First-principles data

[r2SCAN+D3(BJ)-ATM] trigonal SrMg5P4 (strontium magnesium phosphide) (P-3m1), (11-20) slab, 6.3-Å-thick slab: E_vac − E_VBM = 4.54 eV
[HSE06 hybrid DFT] ZrGeO4 (I41/amd), (110) surface, 11.9 Å film: E_vac − E_VBM = 8.89 eV
[DFT (PBEsol)] CsCNSe (Pnma), (010) surface, 9.5 Å film: E_vac − E_VBM = 5.10 eV
[DFT-LDA] trigonal Cd3S2Te(11-20) (P3m1), 10.7-Å-thick slab: E_vac − E_VBM = 5.62 eV
[r2SCAN meta-GGA] orthorhombic SrCaHgP2 (strontium calcium mercury phosphide) (Cmc21), (010) slab, 8.3-Å-thick slab: E_vac − E_VBM = 2.66 eV
[HSE06 hybrid DFT] InGa4AsSb4 (Imm2), (100) surface, 6.5 Å film: E_vac − E_VBM = 5.07 eV
[HSE12s] cubic Na2PdH6 (sodium palladium hydride) (Fm-3m), (111) slab, 8.3-Å-thick slab: E_vac − E_VBM = 6.41 eV
[HSE06 hybrid DFT] orthorhombic LuSeO3Cl(010) (Pnma), 10.2-Å-thick slab: E_vac − E_VBM = 8.28 eV
[DFT-LDA] Mn2AlO6, (10-10) film, about 8 Å thick (on the ordered crystal's own axes), with Cr for the outermost Mn: E_vac − E_VBM = 7.59 eV
[r2SCAN+D3(BJ)] monoclinic Cd3ZnS3Se(010) (Cm), 8.1-Å-thick slab: E_vac − E_VBM = 6.28 eV
[SG4] tetragonal Rb2NiBr4Cl2(101) (I4/mmm), 11.6-Å-thick slab: E_vac − E_VBM = 5.71 eV
[HSE06+D3] Sn2Ge2S3Se5 (Pm), sheet, 1 layer (remark: doubtful): E_vac − E_VBM = 6.60 eV
[HSE06+D3] triclinic CuC4NH3I (P-1), 2D form, 1L: E_vac − E_VBM = 5.03 eV
[HSE12s] monoclinic PVS4 (C2/m), 2D form, 1L (remark: doubtful): E_vac − E_VBM = 6.59 eV
[optB88-vdW] monoclinic NaAlSe2 (sodium aluminum selenide) (C2/m), (001) slab, 16.9-Å-thick slab: E_vac − E_VBM = 6.39 eV
[DFT-LDA] rhombohedral InAlAsSb(11-20) (R3m), 8.6-Å-thick slab: E_vac − E_VBM = 5.02 eV